Computed values

According to r2SCAN+rVV10, La4PtAsS2 [P2/m] has an unscreened intraband plasma energy of 2.23 eV, an unscreened plasma energy (minimum over polarisation directions) of 1.72 eV, an energy of the lowest plasmon mode of 11.63 eV, a solar absorptance α_s (opaque) of 63 %, a T_lum (film thickness 10 nm) of 62 % and a spectral extent of optical hyperbolicity of 0.00 eV. At the r2SCAN meta-GGA level, V12IrSi3 [Pmmm] shows an unscreened intraband plasma energy of 2.33 eV, an energy of the lowest plasmon mode of 21.39 eV, a localised surface plasmon Q factor (−ε_1/ε_2) for 633 nm light of 0.15, a solar absorptance α_s (opaque) of 35 %, a T_lum (film thickness 10 nm) of 14 % and a spectral extent of optical hyperbolicity of 0.00 eV.